* Zn3SiGe2N6 (C2/m): GGA-PBEsol GH 107.8 GPa, polycrystalline Young's modulus (Hill) 278.9 GPa, highest Γ-point phonon frequency of the simulation cell 659.5 cm^-1, ΔH_mix relative to ZnSiN2 (R-3m) and ZnGeN2 (R-3m) 9.882 meV per atom, isotropic Poisson ratio (VRH) 0.293, polycrystalline longitudinal sound velocity 7.350 km s⁻¹